When Cu3AgCd2Si2S8 (space group C2, monoclinic) is calculated with PET-OMAD-S (machine-learned potential), the polycrystalline shear modulus in the Voigt-Reuss-Hill approximation is 25.80 GPa, the VRH-averaged elastic modulus E is 69.69 GPa, the ν_H is 0.350, the v_L (polycrystal) is 4.992 km s⁻¹, the transverse wave speed c_T in a polycrystalline solid is 2.396 km s⁻¹ and the Debye characteristic temperature from elastic data is 299.0 K.
We ran PET-OMat-S (machine-learned potential) on Hf2Cu2AlSiAs2 (space group P-4m2, tetragonal) and found that its polycrystalline shear modulus in the Voigt-Reuss-Hill approximation is 53.46 GPa, its VRH-averaged elastic modulus E is 139.6 GPa, its c11 is 188.3 GPa, its c12 is 110.1 GPa, its c13 is 87.07 GPa and its c33 is 148.4 GPa.
We ran MACE-MPA-0 (machine-learned potential) on MnNiP (manganese nickel phosphide) (space group P4/nmm, tetragonal) and found that its polycrystalline shear modulus in the Voigt-Reuss-Hill approximation is 70.13 GPa, its VRH-averaged elastic modulus E is 179.1 GPa, its c11 is 185.6 GPa, its c12 is 94.58 GPa, its c13 is 92.07 GPa and its c33 is 303.2 GPa.
We ran MACE-MPA-0 (machine-learned potential) on Zr6C (zirconium carbide) (space group P-31m, trigonal) and found that its polycrystalline shear modulus in the Voigt-Reuss-Hill approximation is 32.31 GPa, its VRH-averaged elastic modulus E is 87.12 GPa, its c11 is 136.9 GPa, its c12 is 73.77 GPa, its c13 is 68.11 GPa and its c33 is 168.0 GPa.